Calculated properties

When Co2PtNi4 in Imm2 is calculated with WC, the net magnetic moment μ is 0.9 Bohr magnetons per atom.
We ran DFT-r2SCAN on tetragonal Ge3Si(110) in I-42d, #122 (H-capped slab of thickness 11.9 Å) and found that its conduction band minimum below the vacuum level is 3.3 eV.
Experimentally, Mn3Pt (Pm-3m) has an ordered moment of 3 μB (Cu3Au type, for Mn, 77 K, atomically ordered). We ran DFT-r2SCAN on L12 Mn3Pt and found that its mean density of states in a window of roughly ±0.4 eV centred on E_F is 0.629 states/eV per atom, its spin polarization near the Fermi level is -49.26 % and its largest atomic spin magnetic moment is 4.039 Bohr magnetons.
When orthorhombic YCoSn(100) in Pnma, #62 (7.2 Å slab) is calculated with DFT-HSE06 (remark: doubtful: it includes the strain energy of another functional's geometry), the surface energy per unit area is 1.4 J/m^2.
Experimentally, Nb (Im-3m) has a = 3.301 Å (cubic). When bcc Nb is calculated with DFT-r2SCAN, the unit-cell edge length a is 3.303 angstrom.
We ran HSEsol on neutral interstitial Ni in monoclinic Cu2NiSiO5 in C2/m, #12 (supercell size: 36 atoms) (remark: doubtful: the run may have ended in a false, metastable or unconverged electronic or spin state) and found that its calculated maximum gap around the Fermi energy is 1.919 eV, its calculated HOMO-LUMO energy gap ΔE_HL is 1.919 eV and its M_tot per cell is 14 Bohr magnetons.
We ran MS-B86bl on a (010) film of Hf3Pt2PdZnIn2 (about 13 Å thick ({10-10} on the underlying hexagonal axes)) and found that its mean density of states in a window of roughly ±0.2 eV centred on E_F is 0.666 states/eV per atom.
We ran DFT-PBEsol on the (11-20) surface of HfZr2S6 in P-3m1 (7.0 Å film) and found that its surface energy per unit area is 0.3 J/m^2.
When an In-on-B substitution in tetragonal Mg3BN3 in P4/mmm, #123 (1 out of 8) is calculated with DFT-r2SCAN, the calculated maximum gap around the Fermi energy is 0.645 eV and the calculated HOMO-LUMO energy gap ΔE_HL is 0.570 eV.
When tetragonal ZrTiO4(100) in P-421m, #113 (4.7 Å slab) is calculated with DFT (LDA), the conduction band minimum below the vacuum level is 4.5 eV.
We ran DFT-HSE06 on orthorhombic Ge5Si3C2(100) in Imm2, #44 (7.2 Å slab) and found that its calculated E_g is 0.0 eV.
We ran DFT-r2SCAN on Fr2Sb2As in Fmmm (remark: doubtful) and found that its effective mass of electrons is 0.59 m_0.
We ran DFT (LDA) on Zr5Sb3 in P63/mcm and found that its mean density of states in a window of roughly ±0.4 eV centred on E_F is 0.872 states/eV per atom.
When Ge substituting for In in Ni3In in Pm-3m (25% Ge) is calculated with PBEsol+DMFT, the maximum PM-phase persistent d-shell moment is 0.170 Bohr magnetons and the maximum short-time (τ = 0) d-shell moment is 1.001 Bohr magnetons.
When orthorhombic La4Pd3PtP2As2O4 in Fmm2, #42 is calculated with DFT-r2SCAN, the average bond length from Pt to its 4 closest atoms is 2.427 angstrom.
When a sheet of CoFCl in P21/m (2 layers) is calculated with sX-LDA, the conduction band minimum below the vacuum level is 2.7 eV.
When an Au-on-Mg substitution in ilmenite-type MgTiO3 (1 out of 8) is calculated with BLYP (remark: doubtful: it includes the strain energy of another functional's geometry), the substitution energy is 7.8 eV.
When tetragonal Au8Ge(110) in I4/mmm, #139 (12.3 Å slab) is calculated with DFT-PBEsol, the mean density of states in a window of roughly ±0.2 eV centred on E_F is 0.317 states/eV per atom.
When orthorhombic CoPTe in Pca21, #29 is calculated with DFT-r2SCAN, the formation energy per atom is -0.2 eV per atom.
We ran DFT (LDA) on a neutral Cr-on-La antisite in LaCrF6 in Fm-3m (32-atom cell, from the pure elements) (remark: doubtful: it includes the strain energy of another functional's geometry) and found that its formation enthalpy is 9.6 eV.
We ran DFT-PBEsol on monoclinic CaY3Bi4 in P2/c, #13 and found that its frequency of the lowest Γ-point optical mode (negative values denote imaginary frequencies) is 40.53 cm^-1.
We ran r2SCAN+SOC on monoclinic PbCd2ZnSe4 in Cm, #8 (remark: doubtful: it includes the strain energy of another functional's geometry) and found that its formation energy per atom is -0.6 eV per atom.
We ran DFT-r2SCAN on monoclinic Al2In2AsSb3 in C2, #5 and found that its hole conductivity effective mass (directional harmonic mean) is 0.132 m_0, its Hill-averaged shear modulus G_H is 29.20 GPa, its Hill Young's modulus E_H is 74.08 GPa, its excess enthalpy over a mechanical mixture of I-42m In4AsSb3 and I-42m Al4AsSb3 is 0.348 meV per atom, its ν_H is 0.268 and its hardness (Vickers, empirical estimate) is 4.410 GPa.
We ran DFT (LDA) on a neutral Cr-on-Tl antisite in rhombohedral Tl2Cr2PbO8 in R-3m, #166 (supercell size: 26 atoms) and found that its M_tot per cell is 5 Bohr magnetons and its largest atomic spin magnetic moment is 3.014 Bohr magnetons.
We ran r2SCAN+rVV10 on a Cd-on-Ca substitution in tetragonal CaMnRuGe2 in I-4m2, #119 (1 out of 5) and found that its mean density of states in a window of roughly ±0.4 eV centred on E_F is 0.439 states/eV per atom, its spin polarization near the Fermi level is -13.55 %, its M_tot per cell is 15.26 Bohr magnetons and its largest atomic spin magnetic moment is 3.452 Bohr magnetons.
When a neutral Al vacancy (next to 4 Sb) in InAl3P2Sb2 in P3m1 (32-atom cell) is calculated with TM (remark: doubtful: the moment doesn't fit the electron count, so bands are partly filled on this k-mesh), the M_tot per cell is 0.595 Bohr magnetons and the largest atomic spin magnetic moment is 0.046 Bohr magnetons.
We ran DFT-r2SCAN on Re substituting for Ga (3-fold site) in FeGa3 in P42/mnm (1 in 24) (remark: doubtful) and found that its M_tot per cell is 2 Bohr magnetons and its largest atomic spin magnetic moment is 1.180 Bohr magnetons.
We ran PET-OMat-S (machine-learned potential) on Sb substituting for S (site 3 of 3) in a sheet of Pt2S3Se (1 in 18) and found that its substitution energy is 0.6 eV.
When orthorhombic MgGaNO(100) in Pca21, #29 (5.6 Å slab) is calculated with HISS, the conduction band minimum below the vacuum level is 2.6 eV.
When a neutral N-site vacancy (next to 3 Ga, 1 Sc and 2 Y) in monoclinic YScGa2N4 in P2/m, #10 (supercell size: 32 atoms) is calculated with DD-r2SCANH (remark: doubtful: a hybrid seldom loses a moment, so this one has probably kept a false state from its start), the calculated maximum gap around the Fermi energy is 1.480 eV, the calculated HOMO-LUMO energy gap ΔE_HL is 0.000 eV, the M_tot per cell is 0.000 Bohr magnetons and the largest atomic spin magnetic moment is 0.000 Bohr magnetons.
When a neutral Sr-on-Mg antisite (site 2 of 3) in rhombohedral SrCa2Mg9 in R-3m, #166 (relative to the pure elements, supercell of 48 atoms) is calculated with WC (remark: doubtful: it includes the strain energy of another functional's geometry), the formation enthalpy is 0.5 eV.
When cubic La4Sn3 in I-43d, #220 is calculated with PET-OMAD-S (machine-learned potential), the formation energy per atom is -0.8 eV per atom.